Calculated properties

Task: estimate the PET-OMAD-S (machine-learned potential) result for δ-WN (space group P-6m2) (+1.8% shear strain between [11-20] and [0001]).
Answer: energy relative to the unstrained structure 0.818 meV/atom and τ_shear 1.372 GPa

Task: estimate the SevenNet-l3i5+D3(BJ) (machine-learned potential) result for Ga₈Se₅S₃ (space group Cm, #8) (-1.2% biaxial strain in the (100) plane).
Answer: energy relative to the unstrained structure 2.711 meV/atom and mean in-plane normal stress in the tension-positive convention -1.591 GPa

Task: estimate the r²SCAN result for NbTaK₂O₆ (space group P4mm, #99) (+2% biaxial strain in the (001) plane, other dimensions held).
Answer: energy relative to the unstrained structure 14.44 meV/atom and mean in-plane normal stress in the tension-positive convention 9.081 GPa

Task: estimate the PET-MAD-S 1.6 (machine-learned potential) result for Sr2HfRuO6 (space group P4/mbm) (-2% biaxial strain in the (001) plane).
Answer: energy relative to the unstrained structure 11.00 meV/atom and mean in-plane normal stress in the tension-positive convention -7.025 GPa

Q: What does GGA-PBEsol give for an atomically thin sheet of Sb₂SeTe₂ (-0.5% biaxial strain in its plane)?
A: The energy relative to the unstrained structure is 0.412 meV/atom and the average in-plane stress σ2D (+ tensile, − compressive) is -0.438 N/m.

Q: What does GGA-PBE give for In2GaSb3 (space group I-4m2) (+2% biaxial strain in the (001) plane)?
A: The energy relative to the unstrained structure is 4.583 meV/atom and the mean in-plane normal stress in the tension-positive convention is 1.073 GPa.

Q: What does rigid-ion Morse (force field) give for rutile tin dioxide (space group P4₂/mnm, #136) (+1.5% biaxial strain in the (110) plane)?
A: The energy relative to the unstrained structure is 8.282 meV/atom and the mean in-plane normal stress in the tension-positive convention is 7.155 GPa.

Task: estimate the vdW-DF-cx result for 2H-tungsten diselenide (space group P6₃/mmc, #194) (+1.6% uniaxial strain along [1-100], other dimensions held).
Answer: energy relative to the unstrained structure 3.040 meV/atom and applied uniaxial stress (σ > 0 for tension) 2.945 GPa

Q: What does CHGNet 0.3.0 (machine-learned potential) give for Mn₈Zr₃Si (space group P3m1, #156) (+2.4% uniaxial strain along [0001], other dimensions held)?
A: The energy relative to the unstrained structure is 5.852 meV/atom and the applied uniaxial stress (σ > 0 for tension) is 5.464 GPa.

Task: estimate the Stillinger-Weber (force field) result for ZnCdSSe (space group R3m, #160) (+0.5% biaxial strain in the (0001) plane).
Answer: energy relative to the unstrained structure 0.521 meV/atom and mean in-plane normal stress in the tension-positive convention 0.695 GPa

Task: estimate the MACE-MPA-0 (machine-learned potential) result for Sr2TiNbO6 (space group P4/mmm) (+3% biaxial strain in the (001) plane, other dimensions held).
Answer: energy relative to the unstrained structure 26.44 meV/atom and mean in-plane normal stress in the tension-positive convention 10.03 GPa

Q: What does GGA-PBEsol give for Al₂In₄As₅Sb (space group Cm, #8) (+2% biaxial strain in the (100) plane, other dimensions held)?
A: The energy relative to the unstrained structure is 8.251 meV/atom and the mean in-plane normal stress in the tension-positive convention is 2.481 GPa.

Task: estimate the optB88-vdW result for Ta₂HfCaO₈ (space group P2, #3) (-2.4% uniaxial strain along [001]).
Answer: energy relative to the unstrained structure 4.311 meV/atom and applied uniaxial stress (σ > 0 for tension) -4.576 GPa

Q: What does MACE-MPA-0 (machine-learned potential) give for kesterite CZTS (-0.8% biaxial strain in the (001) plane)?
A: The energy relative to the unstrained structure is 0.518 meV/atom and the mean in-plane normal stress in the tension-positive convention is -0.516 GPa.

Q: What does rigid-ion Morse (force field) give for ZnCa₂O₃ (space group Immm, #71) (+1.2% biaxial strain in the (001) plane)?
A: The energy relative to the unstrained structure is 2.564 meV/atom and the mean in-plane normal stress in the tension-positive convention is 2.756 GPa.

Task: estimate the PET-MAD-S 1.6 (machine-learned potential) result for Ge9Si (space group R3m) (+1.5% biaxial strain in the (10-10) plane).
Answer: energy relative to the unstrained structure 4.215 meV/atom and mean in-plane normal stress in the tension-positive convention 1.913 GPa

Task: estimate the EAM (force field) result for NiPtCoFe (space group Pmmm, #47) (+1% biaxial strain in the (001) plane).
Answer: energy relative to the unstrained structure 0.816 meV/atom and mean in-plane normal stress in the tension-positive convention 1.061 GPa

Q: What does GGA-PBE give for InGaAlN3 (space group Cm) (+2.4% uniaxial strain along [100])?
A: The energy relative to the unstrained structure is 5.074 meV/atom and the applied uniaxial stress (σ > 0 for tension) is 5.437 GPa.

Task: estimate the PET-MAD-S 1.6 (machine-learned potential) result for PbSi₃C₂Ge₂ (space group Cmm2, #35) (-2% uniaxial strain along [001]).
Answer: energy relative to the unstrained structure 2.046 meV/atom and applied uniaxial stress (σ > 0 for tension) -2.023 GPa

Task: estimate the LDA result for NbTiO₄ (space group I-4m2, #119) (+1.6% uniaxial strain along [110]) (remark: doubtful).
Answer: energy relative to the unstrained structure 1.296 meV/atom and applied uniaxial stress (σ > 0 for tension) 2.395 GPa

Task: estimate the PET-OMAD-S (machine-learned potential) result for CsPbSnI5 (space group Fmmm) (+0.5% uniaxial strain along [010]).
Answer: energy relative to the unstrained structure 0.092 meV/atom and applied uniaxial stress (σ > 0 for tension) 0.151 GPa

Q: What does LDA give for GeBi₂Sb₂Se₇ (space group P3m1, #156) (-0.5% biaxial strain in the (0001) plane)?
A: The energy relative to the unstrained structure is 0.424 meV/atom and the mean in-plane normal stress in the tension-positive convention is -0.526 GPa.

Task: estimate the rev-vdW-DF2 result for h-boron nitride (space group P6₃/mmc, #194) (+0.5% biaxial strain in the (0001) plane).
Answer: energy relative to the unstrained structure 1.394 meV/atom and mean in-plane normal stress in the tension-positive convention 5.275 GPa

Q: What does GGA-PBE give for Al₂ScLaO₆ (space group Imm2, #44) (+1.5% uniaxial strain along [001], other dimensions held)?
A: The energy relative to the unstrained structure is 2.497 meV/atom and the applied uniaxial stress (σ > 0 for tension) is 5.431 GPa.

Q: What does PET-OMAD-S+D3(BJ) (machine-learned potential) give for BiSbTe₃ (space group R-3m, #166) (+3% uniaxial strain along [1-100])?
A: The energy relative to the unstrained structure is 2.270 meV/atom and the applied uniaxial stress (σ > 0 for tension) is 0.772 GPa.

Task: estimate the rigid-ion Morse (force field) result for SnTiBa₂O₆ (space group P4/mmm, #123) (-1.5% biaxial strain in the (110) plane).
Answer: energy relative to the unstrained structure 6.391 meV/atom and mean in-plane normal stress in the tension-positive convention -5.194 GPa

Task: estimate the GGA-PBE result for HfTiO4 (space group Pc) (+2.4% uniaxial strain along [010]).
Answer: energy relative to the unstrained structure 3.301 meV/atom and applied uniaxial stress (σ > 0 for tension) 3.961 GPa

Q: What does r²SCAN give for ZrPb₂GeO₆ (space group Amm2, #38) (-3.6% biaxial strain in the (100) plane)?
A: The energy relative to the unstrained structure is 15.25 meV/atom and the mean in-plane normal stress in the tension-positive convention is -5.320 GPa.

Q: What does GGA-PBEsol give for Sn₉Si₃O₁₆ (space group C222, #21) (+3% biaxial strain in the (001) plane, other dimensions held)?
A: The energy relative to the unstrained structure is 13.98 meV/atom and the mean in-plane normal stress in the tension-positive convention is 4.747 GPa.

Task: estimate the r²SCAN result for SnGeSi₄ (space group Cm, #8) (+2.4% uniaxial strain along [100]).
Answer: energy relative to the unstrained structure 6.838 meV/atom and applied uniaxial stress (σ > 0 for tension) 3.743 GPa

Q: What does r2SCAN+rVV10 give for Ge4SSe2Te (space group Pm) (-1.5% uniaxial strain along [100])?
A: The energy relative to the unstrained structure is 0.409 meV/atom and the applied uniaxial stress (σ > 0 for tension) is -0.321 GPa.

Q: What does GGA-PBEsol give for a sheet of Hf4TiSe10 (+2% biaxial strain in its plane)?
A: The energy relative to the unstrained structure is 7.700 meV/atom and the average in-plane stress σ2D (+ tensile, − compressive) is 1.591 N/m.